First-principles data

With PBE+D3(BJ), we obtain for KAgSiF6 (space group F-43m) (remark: doubtful) a directionally averaged hole effective mass (harmonic mean) of 5.259 m0.
Calculations on SiO2 (space group P6222) (pressurized to 5 GPa) with LDA (remark: doubtful) yield a directionally averaged hole effective mass (harmonic mean) of 2.187 m0.
With RPBE, we obtain for Zr3HfO8 (space group Pmm2) (remark: doubtful) a directionally averaged hole effective mass (harmonic mean) of 1.628 m0.
Calculations on Fe2GeS2Se (space group Pc) (under uniaxial strain of -1.6% in the [001] direction) with GGA-PBEsol (remark: doubtful) yield a directionally averaged hole effective mass (harmonic mean) of 0.563 m0.
With GGA-PBEsol, we obtain for GaAlPSb (space group Pmm2) (remark: doubtful: the gap is so narrow that the bands may be inverted) a directionally averaged hole effective mass (harmonic mean) of 0.151 m0.
With GLLB-SC, we obtain for SnGe3Si2N8 (space group Pm) (remark: doubtful) a directionally averaged hole effective mass (harmonic mean) of 2.791 m0.
Calculations on AlBN2 (space group P3m1) (under uniaxial strain of -3% in the [11-20] direction) with GGA-PBEsol yield a directionally averaged hole effective mass (harmonic mean) of 0.867 m0, a ΔE vs. the undeformed cell of 9.041 meV atom⁻¹ and a uniaxial stress (tension positive) of -11.43 GPa.
With GGA-PBE, we obtain for Y3Sc2GaN6 (space group Cm) a directionally averaged hole effective mass (harmonic mean) of 0.488 m0.